r2SCAN+SOC predicts that indium replacing titanium (InTi) in gamma-AlTi (1 in every 16 substituted) (remark: doubtful: it includes the strain energy of another functional's geometry) has an energy of substitution of 1.05 eV.
r2SCAN+rVV10 predicts that Ta substituting for Ti (site 1 of 2) in Ti2MoC3 in Pnma (1 in 16) (remark: doubtful: it includes the strain energy of another functional's geometry) has an energy of substitution of 0.65 eV.
HSE06 predicts that silicon replacing gallium (SiGa) in TlSe-type In0.5Ga0.5Te (1 in every 8 substituted) (remark: doubtful: it includes the strain energy of another functional's geometry) has an energy of substitution of 1.38 eV.
LDA predicts that nickel replacing cobalt (NiCo) in CoLaC2 in Cc, no. 9 (1 in every 8 substituted) (remark: doubtful: it includes the strain energy of another functional's geometry) has an energy of substitution of -0.02 eV.
PET-OMAD-S (machine-learned potential) predicts that tungsten replacing tantalum (WTa) (site 1 of 2) in RhTa in Pmma, no. 51 (1 in every 12 substituted) has an energy of substitution of 0.66 eV.
MACE-MPA-0+D3(BJ) (machine-learned potential) gives P substituting for S (site 2 of 2) in Cd2Zn2S3Se in Amm2 (1 in 12) an energy of substitution of 1.56 eV.
HSE06 gives iron replacing ruthenium (FeRu) in CsCl-type RuTi (1 in every 16 substituted) an energy of substitution of 2.13 eV.
PBEsol gives lead replacing gallium (PbGa) in GaNb3C2 in P63/mmc, no. 194 (1 in every 8 substituted) an energy of substitution of 1.28 eV.
r2SCAN predicts that lithium replacing nickel (LiNi) in B20 NiSi in P213, no. 198 (1 in every 16 substituted) has an energy of substitution of 1.12 eV.
r2SCAN predicts that antimony replacing selenium (SbSe) in ordered PbSe0.5Te0.5 in R3m, no. 160 (1 in every 7 substituted) has an energy of substitution of 1.85 eV.
r2SCAN+rVV10 predicts that germanium replacing lead (GePb) (site 3 of 3) in Sn3Pb5Te8 in Cmmm, no. 65 (1 in every 10 substituted) (remark: doubtful: the cells may differ in a second way, such as a distortion that only some of them made, so their differences needn't come from the stated change) has an energy of substitution of 1.11 eV.
PBEsol+D3(BJ) gives bismuth replacing selenium (BiSe) (site 5 of 8) in ordered Ga0.75Al0.25Se in P3m1, no. 156 (1 in every 24 substituted) (remark: doubtful: it includes the strain energy of another functional's geometry) an energy of substitution of 2.21 eV.
r2SCAN+rVV10 gives tin replacing titanium (SnTi) (site 1 of 4) in Ti8CN4 in P-4m2, no. 115 (1 in every 16 substituted) an energy of substitution of 5.27 eV.
HSE06 predicts that gallium replacing silicon (GaSi) in Rh2CaSi2 in I4/mmm, no. 139 (1 in every 10 substituted) has an energy of substitution of 0.57 eV.
MACE-MPA-0 (machine-learned potential) predicts that Zr substituting for Ti (7-fold site) in Ti5Se4 in I4/m (1 in 15) has an energy of substitution of -0.01 eV.
LDA gives B substituting for Si (site 10 of 10) in Sn2Si5 in P1 (1 in 20) (remark: doubtful) an energy of substitution of 0.60 eV.
GAM gives zinc replacing mercury (ZnHg) (site 1 of 3) in Hg3Cd5Se4Te4 in Pm, no. 6 (1 in every 6 substituted) (remark: doubtful: it includes the strain energy of another functional's geometry) an energy of substitution of -0.66 eV.
r2SCAN gives tantalum replacing molybdenum (TaMo) in ordered W0.5Mo0.5Si in P4mm, no. 99 (1 in every 8 substituted) an energy of substitution of 0.08 eV.
MACE-MPA-0 (machine-learned potential) predicts that manganese replacing cobalt (MnCo) (site 1 of 2) in orthorhombic Co2Si (1 in every 16 substituted) has an energy of substitution of -0.12 eV.
r2SCAN+D4 gives N substituting for O in CaOF in C2/m (1 in 8) an energy of substitution of 3.14 eV.
r2SCAN predicts that arsenic replacing bismuth (AsBi) (12-fold site) in Bi2Ba5O2 in P4/mmm, no. 123 (1 in every 8 substituted) has an energy of substitution of 0.18 eV.
LDA gives gallium replacing aluminum (GaAl) in Al2La3Mg in P4/mmm, no. 123 (1 in every 8 substituted) (remark: doubtful: it includes the strain energy of another functional's geometry) an energy of substitution of -0.40 eV.
r2SCAN+D3(BJ) predicts that aluminum replacing zinc (AlZn) in ZnCd3SSe3 in Amm2, no. 38 (1 in every 4 substituted) has an energy of substitution of 0.62 eV.
OFR2 predicts that barium replacing francium (BaFr) in Cu3Na2FrP2 in R-3m, no. 166 (1 in every 4 substituted) (remark: doubtful: it includes the strain energy of another functional's geometry) has an energy of substitution of -0.68 eV.